Relaxed structures from a DFT study of interstitial H near the interface of Al2O3 on In-terminated InP(001)

They can include metastable forms and reference structures, such as a clean host or a free molecule. Learned potentials proposed many of the starting structures, and made any amorphous part.

A periodic cell (Al58H3In56O98P48, charge +1), relaxed in r2SCAN:
263
Lattice="11.8136 0 0 0 11.8136 0 0.3338 0.4991 31.6408" pbc="T T T"
O 1.851 10.488 0.003
O 7.921 10.823 0.098
In 0.411 0.175 0.155
In 0.035 6.105 0.214
In 2.83 3.153 0.271
In 8.993 3.197 0.269
In 6.074 0.027 0.455
In 8.984 9.173 0.89
In 3.003 9.05 1.026
P 4.528 4.732 1.502
P 7.438 1.778 1.699
P 10.362 4.723 1.747
P 7.314 7.472 1.716
P 1.509 1.708 1.887
P 1.419 7.42 1.936
P 10.642 10.719 1.904
P 4.598 10.608 2.062
In 5.912 3.272 3.134
In 8.967 0.284 3.219
In 3.119 6.039 3.247
In 11.834 3.214 3.259
In 8.851 6.135 3.26
In 2.98 0.298 3.388
In 6.027 8.966 3.384
In 0.066 9.1 3.386
P 4.549 1.771 4.726
P 1.575 4.626 4.723
P 7.402 4.639 4.721
P 7.518 10.562 4.706
P 10.37 1.758 4.76
P 4.466 7.564 4.793
P 10.364 7.579 4.75
P 1.578 10.552 4.825
In 6.004 0.226 6.176
In 11.859 0.249 6.216
In 3.03 3.171 6.234
In 8.887 3.198 6.235
In 0.086 6.119 6.195
In 5.978 6.111 6.248
In 8.942 9.094 6.238
In 3.035 9.076 6.287
P 1.543 1.702 7.694
P 7.442 1.695 7.702
P 4.491 4.648 7.711
P 10.403 4.662 7.68
P 1.529 7.599 7.706
P 7.447 7.62 7.695
P 4.527 10.582 7.691
P 10.407 10.573 7.699
In 3.02 0.224 9.169
In 8.928 0.227 9.178
In 5.969 3.176 9.18
In 11.871 3.179 9.165
In 3.014 6.126 9.174
In 8.94 6.149 9.16
In 5.974 9.092 9.18
In 11.869 9.087 9.174
P 4.484 1.711 10.645
P 1.514 4.678 10.639
P 7.457 4.675 10.628
P 4.502 7.59 10.642
P 1.52 10.574 10.639
P 7.453 10.561 10.649
P 10.41 1.697 10.651
P 10.409 7.605 10.657
In 5.994 0.257 12.106
In 2.992 3.201 12.09
In 8.942 3.209 12.095
In 5.996 6.137 12.139
In 2.974 9.05 12.066
In 8.918 9.072 12.117
In 11.865 0.217 12.159
In 11.87 6.131 12.159
P 4.47 10.536 13.468
P 1.502 1.777 13.586
P 7.467 1.763 13.567
P 4.488 4.646 13.576
P 10.403 4.638 13.636
P 1.523 7.631 13.629
P 7.504 7.577 13.637
P 10.351 10.546 13.618
In 3.037 0.244 14.893
In 3.006 6.103 15.042
In 5.996 9.161 14.952
In 8.917 0.292 15.062
In 5.942 3.169 15.066
In 11.763 9.017 15.116
In 11.841 3.182 15.176
In 8.953 6.067 15.167
P 1.407 10.739 16.347
P 4.628 1.469 16.446
P 4.621 7.571 16.422
P 7.277 10.761 16.457
P 7.428 4.564 16.633
P 1.564 4.688 16.588
P 10.396 1.643 16.663
P 10.485 7.441 16.738
In 2.978 9.113 17.396
In 8.808 9.112 17.531
In 3.028 2.919 17.657
In 6.323 6.422 17.95
In 0.321 0.416 18.165
In 8.83 2.986 18.169
O 1.483 7.945 18.303
In 6.032 0.345 18.435
In 0.466 6.154 18.44
O 7.291 8.097 18.603
O 1.481 2.016 18.789
O 7.736 1.416 19.156
O 4.41 3.3 19.165
H 9.573 4.047 19.315
O 2.655 10.155 19.254
O 8.582 10.252 19.344
O 3.32 5.965 19.648
Al 1.287 9.01 19.668
O 4.298 0.68 19.752
O 5.6 10.234 19.798
O 0.646 4.586 19.906
Al 7.11 9.291 19.908
Al 4.549 4.812 19.992
O 6.031 5.806 19.957
O 11.401 9.344 19.951
O 11.495 11.791 20.098
Al 1.058 2.909 20.236
Al 10.062 10.651 20.3
Al 3.943 10.841 20.281
O 11.68 6.934 20.605
Al 4.318 2.223 20.741
Al 7.906 1.423 20.959
O 11.341 2.475 21.02
O 2.207 8.32 21.029
Al 3.014 6.795 21.109
O 6.191 2.183 21.155
O 2.533 2.927 21.224
O 9.467 0.447 21.334
Al 0.375 5.488 21.388
O 7.122 8.223 21.382
Al 6.158 6.706 21.512
Al 10.942 8.331 21.467
O 4.683 4.026 21.6
O 9.541 9.509 21.56
O 8.47 3.06 21.731
Al 11.317 0.796 21.774
O 3.114 10.66 21.929
Al 6.643 3.682 22.13
O 2.047 5.65 22.132
O 4.482 6.886 22.101
Al 10.202 3.268 22.16
O 7.241 11.974 22.157
O 4.196 1.176 22.349
O 10.872 4.897 22.424
O 1.166 0.926 22.545
Al 2.099 9.266 22.529
Al 2.998 4.067 22.575
O 6.857 5.441 22.554
O 9.876 7.393 22.667
Al 8.46 8.553 22.652
O 0.293 9.082 22.659
Al 5.875 1.09 22.804
Al 8.882 11.557 23.015
Al 2.768 12.12 22.98
O 10.773 11.497 23.22
O 10.919 2.336 23.491
O 6.382 2.722 23.613
Al 10.204 6.019 23.694
O 2.844 8.146 23.689
O 1.574 3.736 23.792
O 8.54 9.983 23.826
O 4.036 4.733 23.916
Al 3.817 6.595 23.899
Al 0.969 2.039 23.983
O 7.627 7.69 24.021
Al 11.704 10.246 23.959
O 8.732 1.159 24.169
O 1.733 10.421 24.166
Al 7.13 6.021 24.254
O 2.7 1.21 24.538
O 8.858 5.193 24.458
O 6.065 0.452 24.564
O 11.674 6.297 24.7
O 5.345 6.841 24.745
Al 7.224 1.764 24.822
Al 1.218 5.123 24.908
Al 10.225 1.653 25.097
Al 2.385 9.096 25.133
Al 8.181 8.949 25.24
Al 5.003 4.322 25.33
O 11.996 1.387 25.444
O 6.711 4.739 25.439
O 2.608 6.14 25.412
O 10.989 9.597 25.447
O 6.365 9.57 25.483
O 9.476 7.573 25.758
Al 8.466 4.141 25.904
Al 11.358 7.783 25.893
Al 5.441 8.164 25.903
O 10.159 3.336 25.996
Al 6.006 11.214 25.979
Al 3.594 1.25 26.059
O 4.603 2.76 26.121
O 3.76 8.67 26.103
O 1.285 8.277 26.249
O 7.736 2.504 26.302
O 1.091 4.139 26.43
O 9.648 0.463 26.47
O 4.449 11.635 26.662
O 4.425 5.07 26.947
Al 2.746 7.349 26.925
O 8.496 9.705 26.853
Al 10.173 10.535 26.883
Al 0.65 0.985 27.063
O 6.535 7.427 27.141
O 2.322 1.386 27.324
Al 11.373 3.623 27.262
Al 2.61 4.672 27.308
Al 9.338 6.682 27.272
O 11.111 6.73 27.397
O 11.932 11.208 27.396
O 6.846 12.008 27.36
Al 8.334 1.21 27.547
O 8.697 5.052 27.453
Al 4.894 3.39 27.893
O 1.954 6.142 27.946
O 11.474 2.057 28.102
Al 5.547 6.187 28.115
Al 7.409 8.87 28.112
O 4.101 7.348 28.175
O 5.757 9.684 28.433
O 3.177 3.576 28.532
O 6.221 4.481 28.532
O 10.54 9.541 28.484
Al 5.282 11.836 28.51
O 4.873 1.806 28.602
O 8.679 7.492 28.631
Al 0.391 6.215 28.656
O 8.772 2.64 28.768
O 11.707 4.506 28.839
Al 7.966 4.213 28.905
Al 3.052 1.73 28.987
Al 11.818 10.58 29.013
O 9.072 12.095 29.002
Al 4.878 8.441 29.341
O 3.53 11.741 29.266
Al 10.33 1.497 29.434
O 1.414 9.591 29.389
Al 9.588 8.609 29.633
H 1.115 8.621 29.686
O 8.072 9.553 29.673
O 5.93 7.034 29.781
O 0.522 7.302 29.967
Al 7.939 11.233 30.016
Al 2.795 10.453 30.106
O 6.308 11.893 30.053
O 11.449 11.923 30.079
O 1.707 2.08 30.171
Al 0.567 3.463 30.185
O 8.107 4.845 30.586
O 3.905 9.165 30.59
O 10.829 2.664 30.761
H 4.344 2.701 31.012
O 1.368 4.658 31.215
O 10.238 8.389 31.206
In 6.722 6.263 31.541

A periodic cell (Al58H3In56O98P48, charge +1), relaxed in r2SCAN:
263
Lattice="11.8136 0 0 0 11.8136 0 0.3338 0.4991 31.6408" pbc="T T T"
In 0.425 0.183 0.136
O 7.925 10.839 0.073
In 2.754 3.254 0.222
In 11.559 6.285 0.172
In 8.999 3.155 0.298
In 6.088 0.018 0.396
In 8.904 9.194 0.927
In 2.983 9.026 0.986
P 4.503 4.728 1.518
P 7.401 1.765 1.701
P 7.264 7.458 1.726
P 10.331 4.715 1.763
P 1.511 1.733 1.853
P 1.366 7.408 1.856
P 10.617 10.74 1.883
P 4.579 10.606 2
In 5.878 3.261 3.14
In 8.951 0.29 3.22
In 11.824 3.21 3.248
In 3.07 6.05 3.218
In 8.815 6.125 3.266
In 0.048 9.104 3.342
In 2.971 0.3 3.351
In 5.977 8.972 3.375
P 4.523 1.758 4.724
P 1.553 4.631 4.714
P 7.366 4.635 4.727
P 10.348 7.585 4.726
P 7.49 10.559 4.692
P 10.35 1.768 4.756
P 4.416 7.571 4.779
P 1.557 10.557 4.792
In 5.986 0.222 6.174
In 11.841 0.248 6.198
In 3.008 3.173 6.225
In 8.865 3.204 6.234
In 5.939 6.118 6.236
In 11.875 6.127 6.183
In 8.923 9.092 6.221
In 3.002 9.09 6.277
P 1.52 1.702 7.685
P 7.423 1.695 7.698
P 4.465 4.65 7.707
P 10.384 4.67 7.675
P 1.505 7.604 7.699
P 7.423 7.622 7.68
P 4.504 10.584 7.687
P 10.387 10.574 7.686
In 3.001 0.23 9.164
In 8.912 0.228 9.171
In 5.951 3.181 9.175
In 11.852 3.183 9.158
In 2.991 6.132 9.169
In 8.917 6.155 9.153
In 5.956 9.094 9.173
In 11.847 9.092 9.169
P 4.467 1.714 10.643
P 10.393 1.7 10.646
P 1.495 4.68 10.637
P 7.44 4.678 10.625
P 4.485 7.594 10.637
P 1.502 10.577 10.635
P 7.436 10.563 10.645
P 10.389 7.609 10.654
In 5.98 0.261 12.106
In 2.977 3.205 12.089
In 8.928 3.213 12.092
In 5.979 6.142 12.136
In 2.962 9.057 12.064
In 8.902 9.077 12.117
In 11.851 0.222 12.156
In 11.852 6.136 12.158
P 4.458 10.542 13.474
P 1.49 1.777 13.587
P 7.457 1.765 13.568
P 4.474 4.65 13.575
P 10.391 4.638 13.638
P 1.511 7.636 13.627
P 7.487 7.583 13.637
P 10.337 10.552 13.618
In 3.024 0.249 14.903
In 2.996 6.109 15.043
In 5.986 9.169 14.959
In 8.911 0.3 15.071
In 5.934 3.175 15.064
In 11.758 9.03 15.112
In 11.835 3.184 15.18
In 8.932 6.066 15.163
P 4.611 7.575 16.427
P 1.397 10.743 16.362
P 4.62 1.48 16.451
P 7.268 10.77 16.466
P 7.413 4.568 16.639
P 1.557 4.694 16.591
P 10.395 1.647 16.675
P 10.466 7.449 16.727
In 2.963 9.109 17.407
In 8.801 9.122 17.539
In 3.034 2.94 17.671
In 6.308 6.427 17.963
In 0.323 0.425 18.188
In 8.821 2.991 18.173
O 1.479 7.93 18.318
In 6.017 0.357 18.444
In 0.41 6.165 18.416
O 7.278 8.105 18.605
O 1.499 2.02 18.8
O 7.727 1.421 19.163
O 4.416 3.29 19.193
H 9.569 4.062 19.311
O 2.645 10.144 19.268
O 8.591 10.247 19.362
O 3.425 5.992 19.641
Al 1.278 8.994 19.683
O 4.286 0.674 19.764
O 5.596 10.234 19.804
O 0.671 4.604 19.885
Al 7.109 9.301 19.911
Al 4.604 4.798 20.013
O 6.103 5.77 19.981
O 11.39 9.349 19.956
O 11.503 11.796 20.121
Al 1.074 2.926 20.237
Al 10.066 10.669 20.318
Al 3.938 10.831 20.29
O 11.668 6.945 20.592
Al 4.308 2.213 20.765
Al 7.899 1.425 20.966
O 11.348 2.487 20.992
O 2.218 8.303 21.038
Al 3.058 6.798 21.097
O 6.183 2.185 21.168
O 2.537 2.946 21.25
O 9.467 0.466 21.342
Al 0.391 5.504 21.366
O 7.156 8.233 21.378
Al 6.225 6.705 21.512
Al 10.93 8.338 21.466
O 4.689 4.042 21.639
O 9.553 9.554 21.608
O 8.464 3.07 21.73
Al 11.316 0.824 21.797
O 3.127 10.631 21.943
Al 10.204 3.273 22.129
O 2.066 5.657 22.086
O 4.543 6.95 22.097
O 7.237 11.96 22.149
Al 6.647 3.676 22.157
O 4.196 1.153 22.356
O 10.878 4.896 22.389
O 1.181 0.926 22.543
Al 2.105 9.239 22.54
Al 3.002 4.116 22.591
O 6.856 5.443 22.597
O 9.862 7.395 22.65
Al 8.462 8.575 22.678
O 0.298 9.069 22.652
Al 5.874 1.07 22.813
Al 8.876 11.543 23.018
Al 2.769 12.093 22.992
O 10.77 11.504 23.235
O 10.932 2.316 23.442
O 6.378 2.695 23.622
Al 10.217 6.013 23.659
O 2.824 8.096 23.731
O 1.602 3.756 23.829
O 4.021 4.861 23.938
Al 3.982 6.701 23.855
O 8.507 9.991 23.869
Al 11.701 10.24 23.94
Al 0.996 2.05 23.97
O 7.607 7.699 24.008
O 1.736 10.414 24.142
O 8.726 1.162 24.152
Al 7.169 6.035 24.293
O 2.714 1.196 24.544
O 8.884 5.198 24.464
O 6.07 0.413 24.575
O 11.713 6.313 24.613
Al 7.218 1.74 24.834
O 5.341 6.896 24.922
Al 1.204 5.119 24.967
Al 10.237 1.627 25.061
Al 2.355 9.107 25.144
Al 8.124 8.931 25.281
O 12.013 1.411 25.419
Al 5 4.395 25.351
O 6.73 4.724 25.424
O 11.005 9.577 25.419
O 6.343 9.516 25.603
O 2.57 6.03 25.701
O 9.468 7.565 25.735
Al 11.345 7.756 25.833
Al 8.475 4.106 25.888
O 10.157 3.3 25.955
Al 6.014 11.186 26.008
Al 3.61 1.281 26.061
O 4.597 2.802 26.098
O 3.702 8.781 26.148
Al 5.399 8.158 26.232
O 1.257 8.261 26.239
O 7.744 2.48 26.307
O 9.668 0.431 26.432
O 1.039 4.178 26.497
O 4.486 11.689 26.718
O 8.566 9.666 26.891
Al 10.211 10.506 26.867
Al 0.668 1.017 27.035
O 4.525 5.087 27
Al 2.722 7.412 26.976
Al 9.349 6.624 27.227
O 11.138 6.576 27.225
O 6.774 7.319 27.183
O 2.338 1.403 27.326
Al 11.325 3.615 27.262
Al 2.607 4.824 27.287
O 11.97 11.224 27.33
O 8.734 4.989 27.445
O 6.865 12.018 27.362
Al 8.377 1.177 27.53
Al 4.89 3.454 27.875
O 4.322 7.41 27.962
O 11.463 2.041 28.082
Al 5.706 6.122 28.103
O 2.004 6.267 28.171
Al 7.648 8.764 28.224
O 3.154 3.641 28.47
O 6.297 4.428 28.541
O 5.989 9.514 28.464
O 10.662 9.508 28.479
Al 5.322 11.996 28.499
O 4.889 1.906 28.635
Al 0.318 6.171 28.595
O 8.895 7.398 28.694
O 8.819 2.591 28.77
O 11.638 4.484 28.84
Al 8.023 4.164 28.913
Al 11.879 10.625 28.946
Al 3.045 1.822 28.979
O 9.113 12.041 28.972
O 1.53 9.642 29.244
Al 4.993 8.388 29.338
O 3.589 11.823 29.283
Al 10.339 1.477 29.424
H 1.23 8.748 29.529
Al 9.965 8.403 29.7
O 5.898 6.912 29.808
O 11.738 7.321 29.802
O 8.343 9.442 29.776
Al 8.005 11.127 29.983
O 6.363 11.835 29.998
O 11.503 11.922 30.048
Al 2.892 10.489 30.064
O 1.699 2.137 30.162
Al 0.529 3.497 30.191
O 3.941 9.142 30.512
O 8.135 4.801 30.599
O 10.828 2.632 30.775
H 4.284 2.843 30.944
O 1.292 4.751 31.174
O 10.304 8.354 31.436
In 6.729 6.188 31.571
O 2.173 10.953 31.576

A periodic cell (Al58H3In56O98P48, net moment 1 μB), relaxed in r2SCAN:
263
Lattice="11.8136 0 0 0 11.8136 0 0.3338 0.4991 31.6408" pbc="T T T"
In 0.401 0.176 0.037
O 7.907 10.872 0.06
In 11.44 6.358 0.207
In 9.049 3.104 0.26
In 2.725 3.362 0.3
In 6.078 0.059 0.393
In 2.897 9.182 1.05
In 8.897 9.266 0.98
P 4.41 4.866 1.589
P 7.372 1.826 1.704
P 1.452 1.749 1.815
P 10.274 4.732 1.78
P 7.206 7.6 1.781
P 1.306 7.49 1.86
P 10.6 10.845 1.894
P 4.53 10.738 2.045
In 5.814 3.356 3.113
In 8.907 0.366 3.236
In 11.804 3.257 3.24
In 2.973 6.12 3.265
In 8.745 6.202 3.252
In 11.811 9.176 3.347
In 2.924 0.412 3.382
In 5.956 9.097 3.412
P 7.32 4.697 4.731
P 10.301 7.647 4.735
P 10.322 1.835 4.772
P 4.489 1.855 4.752
P 1.477 4.69 4.762
P 4.369 7.662 4.788
P 1.521 10.626 4.806
P 7.454 10.671 4.755
In 5.942 0.321 6.205
In 11.805 0.31 6.206
In 2.969 3.253 6.244
In 8.828 3.276 6.231
In 5.891 6.193 6.22
In 11.811 6.195 6.204
In 8.883 9.157 6.226
In 2.967 9.16 6.29
P 1.491 1.76 7.701
P 7.398 1.775 7.728
P 4.44 4.722 7.724
P 10.338 4.729 7.703
P 1.47 7.664 7.715
P 7.387 7.678 7.688
P 10.358 10.629 7.702
P 4.471 10.652 7.71
In 2.969 0.29 9.177
In 8.884 0.285 9.176
In 11.822 3.239 9.162
In 5.922 3.253 9.189
In 2.96 6.193 9.175
In 8.875 6.215 9.164
In 11.818 9.148 9.178
In 5.927 9.152 9.174
P 1.475 4.727 10.647
P 4.467 7.642 10.648
P 10.375 1.746 10.658
P 4.448 1.767 10.656
P 7.416 4.733 10.652
P 10.364 7.658 10.667
P 1.48 10.626 10.651
P 7.418 10.609 10.655
In 5.962 0.306 12.105
In 2.958 3.252 12.095
In 8.912 3.258 12.096
In 2.943 9.101 12.065
In 8.882 9.123 12.127
In 11.829 0.266 12.164
In 5.958 6.195 12.15
In 11.831 6.181 12.157
P 4.45 10.572 13.475
P 1.483 1.81 13.596
P 7.45 1.799 13.571
P 4.461 4.69 13.586
P 10.382 4.675 13.644
P 1.499 7.671 13.629
P 10.328 10.585 13.633
P 7.479 7.62 13.657
In 3.015 0.271 14.9
In 2.983 6.149 15.045
In 5.971 9.201 14.967
In 8.902 0.335 15.075
In 5.927 3.206 15.06
In 11.753 9.057 15.12
In 11.827 3.217 15.176
In 8.934 6.1 15.176
P 4.636 1.485 16.432
P 4.599 7.607 16.437
P 1.405 10.755 16.374
P 7.278 10.783 16.473
P 7.414 4.586 16.639
P 1.557 4.717 16.59
P 10.402 1.67 16.669
P 10.488 7.464 16.744
In 2.959 9.131 17.447
In 8.814 9.131 17.538
In 3.039 2.943 17.627
In 6.307 6.448 17.948
In 0.318 0.431 18.183
In 8.835 3.009 18.167
In 6.039 0.354 18.434
In 0.456 6.166 18.45
O 1.497 7.942 18.375
O 7.29 8.114 18.593
O 1.518 2.018 18.767
O 7.79 1.388 19.123
O 4.429 3.296 19.138
H 9.592 4.092 19.289
O 2.659 10.14 19.321
O 8.619 10.223 19.377
O 4.305 0.656 19.737
O 3.379 5.977 19.661
Al 1.305 8.987 19.759
O 5.613 10.219 19.821
O 0.716 4.588 19.899
Al 7.123 9.288 19.918
Al 4.592 4.799 19.978
O 6.064 5.807 19.955
O 11.406 9.316 20.01
O 11.543 11.759 20.112
Al 1.112 2.902 20.22
Al 10.098 10.636 20.332
Al 3.968 10.822 20.322
O 11.721 6.928 20.647
Al 4.36 2.208 20.714
Al 7.956 1.38 20.929
O 11.393 2.443 20.964
O 6.237 2.136 21.093
Al 3.08 6.793 21.13
O 2.253 8.308 21.114
O 2.579 2.908 21.224
O 9.518 0.423 21.334
Al 0.453 5.474 21.387
O 7.147 8.208 21.374
Al 6.189 6.69 21.523
Al 10.95 8.318 21.513
O 4.746 3.986 21.565
O 9.555 9.538 21.639
O 8.517 3.029 21.666
Al 11.352 0.787 21.808
O 3.175 10.617 22.004
Al 10.244 3.228 22.093
Al 6.673 3.632 22.087
O 2.115 5.634 22.141
O 4.53 6.9 22.143
O 7.279 11.901 22.093
O 4.259 1.15 22.309
O 10.928 4.848 22.376
O 1.227 0.862 22.535
O 6.914 5.394 22.514
Al 3.056 4.038 22.585
O 9.836 7.354 22.643
Al 2.141 9.234 22.641
Al 8.436 8.534 22.673
O 0.323 9.032 22.699
Al 5.936 1.034 22.762
Al 8.913 11.463 22.99
Al 2.849 12.123 22.974
O 10.807 11.439 23.243
O 10.961 2.236 23.389
O 6.475 2.64 23.54
Al 10.258 5.97 23.617
O 1.582 3.695 23.759
O 2.865 8.073 23.814
Al 1.025 1.998 23.945
O 4.126 4.727 23.851
Al 3.778 6.525 23.923
O 8.464 9.936 23.861
O 7.534 7.64 24
Al 11.743 10.197 24.002
O 8.763 1.088 24.109
Al 7.304 5.921 24.186
O 1.762 10.299 24.267
O 8.944 5.099 24.381
O 6.099 0.386 24.53
O 2.773 1.24 24.509
O 11.709 6.313 24.594
Al 7.265 1.699 24.775
Al 1.166 5.043 24.896
O 5.19 6.744 24.946
Al 10.267 1.548 25.023
Al 2.383 8.946 25.272
Al 8.095 8.894 25.274
O 12.045 1.34 25.378
Al 4.997 4.704 25.413
O 6.778 4.762 25.414
O 2.618 5.864 25.449
O 10.933 9.507 25.407
O 6.259 9.496 25.568
O 9.384 7.51 25.727
Al 8.509 4.048 25.846
Al 11.304 7.722 25.847
O 10.184 3.231 25.903
Al 3.651 1.438 26.04
Al 5.991 11.196 25.988
O 4.556 3.043 26.114
Al 5.328 8.098 26.09
O 7.765 2.439 26.246
O 1.175 8.294 26.358
O 9.689 12.178 26.389
O 0.999 4.237 26.471
O 3.655 8.672 26.471
O 4.497 11.808 26.675
O 8.521 9.654 26.872
Al 10.216 10.456 26.888
Al 0.716 0.921 26.991
Al 11.359 3.526 27.218
Al 2.588 5.06 27.185
O 4.558 5.369 27.169
O 11.08 6.539 27.205
Al 9.323 6.593 27.23
O 6.545 7.391 27.228
O 2.35 1.445 27.28
O 12.007 11.125 27.255
O 6.868 12.004 27.342
O 8.735 4.95 27.386
Al 8.413 1.119 27.483
Al 2.362 8.146 27.762
Al 4.829 3.586 27.879
O 11.503 1.944 28.007
O 1.853 6.406 28.14
Al 5.892 6.088 28.235
Al 7.602 8.809 28.222
O 3.085 3.78 28.376
O 10.723 9.402 28.443
O 6.368 4.383 28.532
Al 5.325 12.107 28.493
O 4.847 2.012 28.589
Al 12.007 6.082 28.602
O 8.775 7.411 28.637
O 5.976 9.539 28.564
O 8.898 2.492 28.65
Al 8.111 4.044 28.839
O 11.61 4.378 28.8
O 3.82 7.637 28.793
Al 3.023 1.894 28.929
O 1.853 9.54 28.902
Al 12.078 10.419 28.853
O 9.157 11.952 28.917
Al 10.434 1.338 29.349
H 3.453 6.931 29.342
O 3.636 11.891 29.284
Al 9.925 8.363 29.695
Al 5.153 8.498 29.661
O 11.37 7.069 29.831
O 8.342 9.454 29.759
O 5.967 6.908 29.857
O 11.617 11.78 29.907
Al 2.962 10.483 29.986
Al 8.01 11.145 29.974
O 6.406 11.956 29.965
O 1.705 2.138 30.117
Al 0.535 3.475 30.18
O 8.363 4.686 30.447
O 10.877 2.492 30.745
O 4.155 9.392 30.762
H 4.228 3.045 30.907
O 1.251 4.763 31.148
O 10.323 8.5 31.433
O 2.047 10.878 31.42
In 6.917 6.06 31.63
